DFT results

DFT (r2SCAN) run on LiYbO2 (I41/amd) finished: shortest Li–O distance = 2.20 Å, shortest Yb–O distance = 2.20 Å
r2SCAN+rVV10 run on TlSbP2S6 (P21) finished: shortest P–S distance = 1.96 Å, shortest Sb–S distance = 2.56 Å, shortest Tl–S distance = 3.21 Å
r2SCAN+rVV10 run on SrCl2·6H2O (P321) finished: shortest O–H distance = 0.97 Å, shortest H–Cl distance = 2.22 Å, shortest Sr–O distance = 2.56 Å
r2SCAN+U run on UPO4Cl (Cmcm) finished: shortest P–O distance = 1.52 Å, shortest U–O distance = 2.21 Å, shortest U–Cl distance = 2.82 Å